β-Si3N4 (P63/m), C on N's site next to a vacancy of N, charge +1, spin 1/2, on the N site with 3 Si at a mean 1.74 Å and the N site with 3 Si at a mean 1.74 Å, about C1 symmetry, nucleus: Si with 3 N at 1.73 to 1.75 Å and 1 C at 1.85 Å, 1.85 Å from the atom with the most spin by DD-PBE0 on HSE06 geometries (remark: this charge is never the stable one) → net spin on the atom (in its Voronoi cell) 0.013 electrons
C (Fd-3m), in tension along [100], other stresses relaxed by DFT-r2SCAN → transverse strain (along [010], at 30% tensile strain) 1.5 %, transverse strain (along [010], at 32.5% tensile strain) 1.9 %, transverse strain (along [010], at 35% tensile strain) 2.4 %, transverse strain (along [010], at 37.5% tensile strain) 2.9 %, transverse strain (along [010], at 40% tensile strain) 3.5 %, transverse strain (along [010], at 42.5% tensile strain) 3.9 %
polar orthorhombic Hf0.5Zr0.5O2 (space group 29) with cation-site Ba at 6.25% and compensating O vacancies on 3.12% of the O sublattice, film orientation (001), +2% biaxial strain, Hf15Zr15Ba2O62 simulation cell, one quasi-random structure by r2SCAN+rVV10 → mean Bader charge of Ba 1.54 e, mean Bader charge of Hf 2.72 e, mean Bader charge of Zr 2.68 e, mean Bader charge of O -1.36 e
two-atom system of uncharged Xe and Ta in free space, most stable electronic state found, E = 0 for the dissociated atoms by scalar-relativistic Hartree-Fock (remark: not checked against measurements) → interaction energy (0.9 Å apart) 496.4 eV, interaction energy (1 Å apart) 323.8 eV, interaction energy (1.1 Å apart) 216.3 eV
GaAs (F-43m), ordered alloy formed by replacing 1 out of every 8 As atoms with S, Ga8As7S (F-43m), uncharged cell by DFT-PBEsol → mean lattice constant a (of the host's cell) 5.671 Å
gas-phase reaction SnH3(NiPr2) → SnH2 + HNiPr2 by transition-state theory on r2SCAN-D4//PBE0-D3(BJ) (remark: not checked against measurements) → log10 of the high-pressure rate constant in s⁻¹ (200 °C) -4.5, log10 of the high-pressure rate constant in s⁻¹ (300 °C) -1.4, log10 of the high-pressure rate constant in s⁻¹ (400 °C) 0.8
BCl3 adsorbed on α-cristobalite SiO2(101) with 4.9 F per nm², coverage 0.61 per nm², intact by r2SCAN+rVV10 → net Bader charge on the adsorbate 0.02 e, vacuum level shift on adsorption -0.07 eV
(0001) face of ruthenium by r2SCAN+rVV10 → d-band centre of top-layer Ru relative to the Fermi level -1.57 eV
acid hydrolysis of the Ti–N bond by aqueous H3O⁺ in the Ti(OH)3-NHTi(OH)3 cluster model of an oxidized titanium nitride surface, microsolvated by 3 additional H2O, c(etchant) = 1 mol/L, bond hydrolysis by LC-ωPBE-D3(BJ)/SMD//B3LYP-D4 (remark: this method missed its lab check; the metal has fewer neighbors than in many solids, so may react far more easily than its film; the metal may hold too few waters; ωB97M-V's barriers on metals are below measured ones; forms with a further bridge, which can be much lower, were left out) → Gibbs energy barrier at 25 °C (largest rise from the reactants or any minimum reached first) 26.6 kJ/mol, log10 of the Eyring rate per bond in s⁻¹ (25 °C, 1 mol/L of etchant) 8.1
aqueous [Ni(C3H4N2)(H2O)5]²⁺ ion, octahedral, triplet, ligand bound by 1 ring N, protonated at ring N; ligand, in any protonation state: pyrazole by ωB97M-V/SMD//B3LYP-D4 with 12 explicit outer waters → total intrinsic atomic orbital charge on the outer waters 0.52 e
Ti2N (P4_2/mnm), vacancy-mediated Ni diffusion, substituting for Ti, as a complex with a vacant Ti site by DFT-r2SCAN (remark: not checked against measurements; activation energies built on it missed their lab check) → migration barrier (in all three dimensions) 2.38 eV, top of the highest hop in which the guest moves (above the lowest guest-vacancy pair) 1.37 eV
interstitial H near the interface of SiO2 on Si(001) under 1.5% biaxial compression, amorphous SiO2 layer, 5.7 Å away from interface 1, bonded to 1 oxygen when the charge is +1 and to 1 silicon when it is -1 by HISS (remark: one site in one model; one charge is only metastable; the same calculation in HSE06 missed its lab check) → transition level above valence band of Si (+1/0) 1.67 eV